Calculated properties

## amorphous Si₃N₄ surface with 4.3 NH₂ nm⁻² and 4.3 NH nm⁻², reaction [C4H7O2]* + MoCl5 → Cl* + [C4H7O2]MoCl4 at a full inhibitor layer of butanoic acid (bound by nPrCOOH + NH2* → C4H7O2* + NH3; 4.3 per nm²), less one molecule per cell,, at a gas pressure of 10 Pa, in a 1.16 nm² simulation cell
transition-state theory on rev-vdW-DF2//r2SCAN+rVV10 results
remark: not checked against measurements; an unconfirmed saddle; its edge-sharing tetrahedra may be unusually reactive; one patch of a glass that a learned potential made; the slab has a lower form; with estimated vibrations
log10 k_fwd (k_fwd in s⁻¹, adsorbed reactant) at 400 °C: -2.9